Computed values

PbHfO3 in P21/m, (010) surface, 5.1 Å film
functional: TASK
ionization potential (IP): 5.59 eV

Co3Ge2 in R-3m, (10-11) surface, 4.2 Å film
functional: LDA
net spin moment: 0.71 μB per atom

NiSrSi in P4/nmm, neutral nickel monovacancy, 24-atom cell
functional: HSE06
near-Fermi-level density of states (DOS, window half-width ≈ 0.4 eV): 0.447 states/eV per atom

CuUSb2 in P4/nmm, (100) facet, 4.3 Å film
functional: LDA
remark: doubtful: it includes the strain energy of another functional's geometry
surface energy γ: 1.09 J/m^2

aluminum arsenate in Cmmm, (100) facet, 9.0 Å film
functional: MACE-MPA-0 (machine-learned potential)
surface energy γ: 1.84 J/m^2

ferrous sulfate in Pmn21, (100) facet, 8.9 Å film
functional: PBEsol
remark: not the ground state
surface energy γ: 0.39 J/m^2

PdF4 in Fdd2
functional: HLE17
theoretical widest band gap in the vicinity of the Fermi level: 1.140 eV
theoretical HOMO-LUMO gap: 1.140 eV

VTi2Ge6 in C222, neutral germanium monovacancy (next to 5 Ge, 4 Ti and 1 V), 36-atom cell
functional: r2SCAN
near-Fermi-level density of states (DOS, window half-width ≈ 0.4 eV): 0.486 states/eV per atom